Calculated properties

formula & space group & system & method & remark & result \\
\hline
c-silicon & - & C-Zn pair (C_Si–Zn_Si), ground-state configuration in each charge state & DD-r2SCAN & the spin is unsure & lowest principal elastic dipole moment at charge 0 (positive sign: defect expands the lattice) -16.7 eV; intermediate eigenvalue of the elastic dipole tensor in charge state 0 (positive for lattice expansion) -16.7 eV; maximum eigenvalue of the elastic dipole tensor Pij for q = 0 (positive = expansive) -5.6 eV \\
Zr4Al3 & P6/mmm & interstitial O next to a vacancy of Al & r2SCAN & not checked against measurements; a lower pair with a displaced host atom isn't counted & E_f − E_f,min for O sites, Zr-rich limit bounded by zero native defect formation energy 0.47 eV; E_f − E_f,min for O sites, Al-rich limit bounded by zero native defect formation energy 2.25 eV; E_f − E_f,min for O sites at mid-range chemical potentials 1.36 eV \\
alpha-alumina & - & C-Zr pair (C_Al–Zr_Al), charge +1, spin 1/2, about C3 symmetry, nucleus: Al with 6 O at 1.82 to 2.14 Å, 3.19 Å from the atom with the most spin, mean of 3 alike & DD-PBE0 on HSE06 geometries & this charge is never the stable one; the isotropic part lacks core polarization & a_iso(²⁷Al) 10.9 MHz; ²⁷Al dipolar hyperfine coupling b (A∥ = a_iso + 2b) 1.32 MHz \\
reactant adduct in the vapor-phase protolysis step RuCl2(CO)3 + HI → RuClI(CO)3 + HCl & - & total electron spin 0 & r2SCAN-D4//ωB97X-D3(BJ) & not checked against measurements & 298 K enthalpy referenced to the isolated reactants -53.4 kJ mol⁻¹ \\
hcp Ru (11-21)[1-100] symmetric tilt grain boundary containing V & - & solute at its minimum-energy site, area per solute 0.84 nm² & r2SCAN & - & distance from the V solute to the nearest Ru atom 2.50 Å; V solute charge from Bader analysis 1.17 e; atomic magnetic moment of the V solute, Hirshfeld partitioning 0.00 μ_B; atomic volume of the V solute (Voronoi) 13.5 Å³ \\
polar orthorhombic (Pca21) ZrO2 with La on 9.38% of the cation sites and V on 9.38% of the cation sites & - & stress-free, one quasi-random Zr26La3V3O64 cell, uniform polarization reversal through the tetragonal structure & r2SCAN+rVV10 & not checked against measurements; the polar phase is strongly distorted; the tetragonal structure is distorted; the reversed state isn't stable & barrier to the t-phase 15.0 meV per formula unit \\
amorphous oxide of In and Ga in the atomic ratio 3:1 & - & O atom (bonded to 4 In; 3.19 Å from the defect) at an O vacancy holding one H (charge -1; as H on metal; the missing O was bonded to 4 In; nearest metals In at 1.7 Å, In at 2.3 Å, In at 2.4 Å, In at 2.7 Å and In at 3.2 Å) & HSE06 on r2SCAN geometries & such values missed their lab check; a learned potential made the glass; it may ionize in a larger cell; metals trap two of the electrons, and in HSE06 such forms are almost never as stable as charge +1 & ¹⁷O C_Q 3.78 MHz \\
titanium aluminide & P4/mmm & Cl trapped at a vacancy of Al, Cl neighboring 4 Ti and 4 Al, vacancy creation included, reference states: Cl2(g) for added Cl, elemental aluminum for removed Al & RPBE on rescaled r2SCAN geometries & not checked against measurements; run without spin, though r2SCAN would give the crystal moments & solution energy without ZPE correction 1.78 eV; E_sol incl. r2SCAN ZPE 1.81 eV \\
H-decorated B_Si near the interface of SiO2 on Si(001), interface model 2 & - & d_int = 0.6 Å (in a-SiO2, from interface #1) & HSE06 & one site in one model & net spin magnetic moment in charge state +2 0.00 μ_B \\
gas-phase formation of Ti(CH3O)3F and HF from Ti(CH3O)2F2 and CH3OH by protonolysis & - & - & transition-state theory with Eckart tunneling on PW6B95-D3(BJ)//ωB97X-D3(BJ) & the same calculation in ωB97M-V missed its lab check on rates & log10(k∞/cm³ molecule⁻¹ s⁻¹) at 100 °C -18.6; log10(k∞/cm³ molecule⁻¹ s⁻¹) at 200 °C -17.8; log10(k∞/cm³ molecule⁻¹ s⁻¹) at 300 °C -17.3; log10(k∞/cm³ molecule⁻¹ s⁻¹) at 400 °C -16.9 \\
the aqueous conversion of [Ru(C2H7NO)2(H2O)2]²⁺ (octahedral, singlet, ligand bound by 2 alcohol OH and 2 amine N, protonated at coordinated alcohol O ×2) to [Ru(C2H7NO)2(H2O)4]²⁺ (octahedral, singlet, ligand bound by 2 amine N, protonated at alcohol O ×2) & - & balanced by liquid water; ligand, in any protonation state: ethanolamine & LC-ωPBE-D3(BJ)/SMD//B3LYP-D4 with no outer waters & not checked against measurements & standard ΔG at 25 °C 44.4 kJ mol⁻¹ \\
amorphous oxide of In and Zn in the atomic ratio 1:2 & - & O atom (bonded to 1 In and 2 Zn; 3.01 Å from the defect) at an O vacancy (charge 0; the missing O was bonded to 2 In and 2 Zn; nearest metals In at 1.7 Å, Zn at 2.1 Å, Zn at 2.4 Å, In at 2.6 Å and Zn at 3.2 Å) & r2SCAN & such values missed their lab check; a learned potential made the glass; it may ionize in a larger cell & ¹⁷O C_Q 4.78 MHz; quadrupolar asymmetry 0.11 \\
InAlP2:Cd (P-4m2, [Cd] = 6.8×10²⁰ cm⁻³, 6.25% of In sites) & - & neutral dopants arranged periodically in an ordered alloy, fixed undoped r2SCAN cell, without spin-orbit interaction & HSE06 on r2SCAN geometries & this method missed its lab check & calculated band gap change of the undoped host at the same hole concentration in a jellium background -0.005 eV; m*h,opt of the undoped host at matched carrier density with jellium compensation 0.621 m_0; unscreened plasma energy of the undoped host at the same hole concentration with a jellium background 1.23 eV \\
a shorted capacitor of polar (Pca21) Hf0.5Zr0.5O2 (001) between O-ended RuO2(100) electrodes & - & 8 cation planes thick, ordered alloy, rutile RuO2 strained to fit the film, abrupt single-domain model, polarization counted from cubic fluorite, with 1/2 O removed for each outermost cation at its top interface, polarized toward the top interface, polarity named as it started & spin-polarized r2SCAN+rVV10 on geometries relaxed without spin & not checked against measurements; the film didn't stay uniform, so its phase and any polarization are only the starting ones; the relaxation didn't fully converge; an electrode reconstructed; an energy is sensitive to spin; the reference film became distorted at an interface; includes any change in the interface's reconstruction & uncorrected energy cost of removing oxygen from the stoichiometric interface, with O2 at 0 K as reference 3.42 eV per O removed \\
a Ga dangling bond (backed by three N) near the interface of SiO2 on GaN(1-100) & - & 0.7 Å into the GaN from interface 2, total charge 0, reaction: Ga• + HF → Ga-F + H & RPBE & one path at one site in one model; an end point may not be fully relaxed; more than one step, with one saddle converged; not checked against measurements & activation energy of the forward reaction 1.60 eV; reverse barrier 0.40 eV \\
cadmium telluride & F-43m & under uniaxial compression along [110], all other stress components relaxed & PBEsol & not checked against measurements; in r2SCAN an instability sets in before the peak & first-peak true compressive stress of the perfect crystal 11.3 GPa; compressive engineering strain at peak stress 21 % \\
single F-for-O substitution in an amorphous InGaZnO4 model obtained by cooling at 270 K ps⁻¹ & - & where the removed O had bonds to Ga (1.87 Å), Zn (2.03 and 2.05 Å) and In (2.26 Å) & DD-PBE0 & a learned potential made the glass; not checked against measurements; one site in one model; may include the glass's own relaxation; includes a lasting rearrangement of the glass & Fermi level, counted upwards from the conduction band minimum, at which the ion takes two electrons and parts into a neutral O vacancy and a distant ion (charge +1) 0.21 eV \\
vapor-phase ligand metathesis of SiH2I2 with In(CH3)3 giving SiHI2CH3 and InH(CH3)2 & - & - & transition-state theory with Eckart tunneling on CCSD(T)//ωB97X-D3(BJ) & not checked against measurements; part of the path wasn't followed, so the barrier may be higher; its basis overbinds saddles with such heavy atoms, so the barrier is probably too low & log10(k∞/cm³ molecule⁻¹ s⁻¹) at 100 °C -26.1; log10(k∞/cm³ molecule⁻¹ s⁻¹) at 200 °C -23.9; log10(k∞/cm³ molecule⁻¹ s⁻¹) at 300 °C -22.5; log10(k∞/cm³ molecule⁻¹ s⁻¹) at 400 °C -21.5 \\
bare CoSi2(111), ending in a Si-Co-Si trilayer & - & Cl atom (bonded to P; one of 3 alike) of intact adsorbed PCl3, coverage 0.91 per nm² & PBEsol ΔSCF on r2SCAN+rVV10 geometries & its lab check passed, but had no case like this; at best metastable, as a reacted form is lower & binding energy of the Cl 2p3/2 photoemission line (zero at the Fermi level, calibrated using one measured line) 199.03 eV \\
tungsten trioxide & P2_1/c & O-site N, 4e site, 2 × W at avg. 1.97 Å, most favorable growth limit for this defect, Δμ(N) = -1.03 eV, Δμ(O) = -2.3 eV vs. the elements & r2SCAN with HSE06 band edges & an unsure finite-size correction; not checked against measurements & formation energy in the +5 charge state with the Fermi level at the valence band maximum -6.10 eV \\
wurtzite gallium nitride & P6_3mc & Cd-Sn pair (Cd_Ga–Sn_Ga), charge +1, spin 1/2, about Cs symmetry, nucleus: Sn with 4 N at 2.02 to 2.05 Å, part of the defect, 5.2 Å from the atom with the most spin & PBEsol on HSE06 geometries & the isotropic part lacks core polarization & isotropic ¹¹⁹Sn hyperfine coupling constant A_iso 21.9 MHz; axial component b of the tin-119 hyperfine tensor (A∥ = A_iso + 2b) -3.58 MHz \\
α-cristobalite SiO2(101) surface with 4.9 single silanol groups per nm² & - & surface O atom (bonded to Si, and to Sb of the adsorbate; 0.4 Å below the adsorbate-free surface's top heavy atom) beside the adsorbed product of the step O-SbBr2* + H2O → O-SbBr(OH)* + HBr (earlier: SbBr3 binds at O-H and loses Br as HBr), θ = 0.61 nm⁻² & r2SCAN ΔSCF on r2SCAN+rVV10 geometries & its lab check passed, but had no case like this; the product may have lower forms; less sure, as electrons probably drifted into a level that the hole pulls down & O 1s core-level binding energy (CLBE, from the surface's pre-adsorption vacuum level, aligned to one measured peak) 537.44 eV; oxygen 1s core-electron binding energy shift (ΔCEBE) from the same level in the substrate -0.53 eV; ΔBE_final(O 1s) vs. substrate peak -0.66 eV \\
monoclinic zirconia & P2_1/c & Cl-Nb pair (Cl_O–Nb_Zr), charge +1, spin 1/2, on the O site with 3 Zr at a mean 2.09 Å, about C1 symmetry, nucleus: Zr with 7 O at 2.05 to 2.26 Å, 3.48 Å from the atom with the most spin & PBEsol on HSE06 geometries & not checked against measurements & ⁹¹Zr quadrupole coupling constant CQ -21.6 MHz \\
Mo(110) slab with a p(2×1) array of O adatoms in threefold-coordinated hollows (½ monolayer) & - & Co atom (in C12H10Co2O6; bonded to 4 C and Co, and to 2 Mo of the surface) of reacted dicobalt hexacarbonyl tert-butylacetylene (rearranged), θ = 0.55 nm⁻² & r2SCAN ΔSCF on r2SCAN+rVV10 geometries & its lab check passed, but had no case like this; its calibration, in a metal, may not carry over; other products may be lower; less sure for a transition metal in a compound & binding energy of the Co 2p3/2 photoemission line (zero at the Fermi level, calibrated using one measured line) 779.87 eV \\
gas-phase protolysis Ru(MeCp)2 + N2H4 → Ru(NH2NH)(MeCp) + MeCpH & - & MeCpH: 1-methylcyclopentadiene & ωB97M-V//ωB97X-D3(BJ) & this method missed its lab check on transition metals' reaction enthalpies & enthalpy change from reactants to products at 298 K 235.0 kJ mol⁻¹; Gibbs free energy of the products relative to the reactants at 100 °C and 1 bar 217.2 kJ mol⁻¹; Gibbs free energy of the products relative to the reactants at 200 °C and 1 bar 212.7 kJ mol⁻¹; Gibbs free energy of the products relative to the reactants at 300 °C and 1 bar 208.3 kJ mol⁻¹; Gibbs free energy of the products relative to the reactants at 400 °C and 1 bar 203.9 kJ mol⁻¹ \\
cubic scandium oxide & - & Sc-site Co, Wyckoff 8a site, 6-fold coordinated by O, mean neighbour distance 2.12 Å & r2SCAN & - & local magnetic moment on the Co atom in charge state -1, within its PAW sphere 2.68 μ_B; local magnetic moment on the Co atom in charge state -2, within its PAW sphere 2.00 μ_B \\
amorphous Ga-Zn oxide (Ga:Zn = 1:5) & - & O atom (bonded to 4 Zn; 3.12 Å from the defect) at interstitial H (charge -1; as a hydroxyl; nearest metals Zn at 2.5 Å, Zn at 2.6 Å, Zn at 2.7 Å, Zn at 2.8 Å and Zn at 2.9 Å) & r2SCAN & such values missed their lab check; a learned potential made the glass; metals trap two of the electrons, and in HSE06 such forms are almost never as stable as charge +1; includes a lasting rearrangement of the glass & ¹⁷O C_Q 2.03 MHz; quadrupolar asymmetry 0.72 \\
amorphous In-Ga-Zn oxide (In:Ga:Zn = 1:1:2) & - & H atom (neighbours Zn at 1.63 Å (which has 3 O), In at 1.87 Å (5 O); nearest O at 2.48 and 2.49 Å) at interstitial H (charge -1; as H on metal; nearest metals Zn at 1.6 Å, In at 1.9 Å, Ga at 2.5 Å, Ga at 3.0 Å and Ga at 3.4 Å) & r2SCAN & such values missed their lab check, which had only other elements; a learned potential made the glass; usually not the lowest form at this charge; includes a lasting rearrangement of the glass & C_Q (e²qQ/h) of ²H 0.071 MHz; quadrupolar asymmetry 0.25 \\
amorphous HfO2 with 6.7 OH/nm² & - & reaction O-Hf(C5H5)(NMe2)2* + H2O → O-Hf(C5H5)(NMe2)(OH)* + HNMe2 (co-reactant's ligand exchange; following O-H* + HfCp(NMe2)3 → O-Hf(C5H5)(NMe2)2* + HNMe2; the grafted Hf is bonded to one O and one OH of the surface), 1.19 nm² supercell & RPBE//r2SCAN+rVV10 & r2SCAN+rVV10 missed its lab check on barriers; a higher saddle may lie on the way; one patch of a glass that a learned potential made; the barrier may be largely the molecule's release from another site & barrier height referenced to the adsorbed state 0.42 eV; apparent barrier referenced to separated reactants 0.15 eV; reverse barrier from the adsorbed products 1.47 eV \\
MeOH adsorbed on bare diamond(100), with symmetric dimers (2×1) & - & coverage 0.99 per nm², reacted: split into CH3O (on C) and H (on C), 1 O-H bond opened & r2SCAN+rVV10 & this method missed its lab check; other products may be lower & E_ads for reactive adsorption from the gas phase (negative if exothermic) -3.51 eV \\
HBr adsorbed on the Br-precovered (8.6 nm⁻²), Al/Sc-terminated Al3Sc(111) surface & - & supercell area of 1.16 nm² & rev-vdW-DF2 & this method missed its lab check on clean surfaces & E_ads (negative if bound) -0.21 eV \\
4H-SiC & P63mc & Cl on C's site next to Ti on Si's site, in its lowest form at each charge & r2SCAN & not checked against measurements & (2+/3+) triple donor level above the valence band 1.36 eV; pressure coefficient of the (+3/+2) transition level relative to the valence band maximum 4 meV/GPa; d(EC − ET)/dp, +3/+2 level -1 meV/GPa \\